{"compound": "ordered Cd0.25Zn0.75S0.75Se0.25", "space_group": "Cm", "system": "using the MgZn3S3Se cell parameters", "method": "G0W0+BSE", "index of refraction at 589 nm (excitons included)": 2.541}
{"compound": "WSnS3Se", "space_group": "C2/m", "method": "LDA", "computed VBM–CBM gap [eV]": 0.00}
{"compound": "W2MoSe3STe2", "space_group": "P1", "system": "P1 order with 38% unlike pairs", "method": "rev-vdW-DF2", "ΔHf [eV atom⁻¹]": -0.48}
{"compound": "C10H10Br2N2", "space_group": "P-1", "system": "at 1 GPa", "method": "HSE06+D3(BJ)", "electron effective mass m* [m0]": 1.82}
{"compound": "Zn2Be2HgSTe4", "space_group": "P1", "method": "PBEsol", "reciprocal of the direction-averaged inverse hole effective mass [m0]": 0.299}
{"compound": "Li", "space_group": "Fm-3m", "measured": "Li (Im-3m): bulk modulus = 12.1 GPa", "method": "MACE-MPA-0 (machine-learned potential)", "bulk modulus B0 [GPa]": 13}
{"compound": "C12H16Cl2AuN4O2", "space_group": "P-1", "system": "+1.6% (001) biaxial strain", "method": "HSE06+D3(BJ)", "remark": "doubtful: the average over energy may be far from the value at the Fermi level itself, and can even change the other way", "electronic density of states near the Fermi level (within about 0.4 eV) [states/eV per atom]": 0.067}
{"compound": "Sr2Ta2O7", "space_group": "C2/m", "measured": "Sr2Ta2O7 (Cmcm): band gap = 4.6 eV (powder)", "method": "HSE06", "computed lowest direct band-gap energy E_dir [eV]": 6.250}